S→Ru substitution (S in place of Ru) at the Σ3 (111)[1-10] symmetric tilt GB in CsCl-structure RuAl, 1 solute atom per 0.62 nm² / GGA-PBEsol (remark: not checked against measurements) / segregation energy from a substitutional site in bulk RuAl (negative if bound) (most stable site) -1.39 eV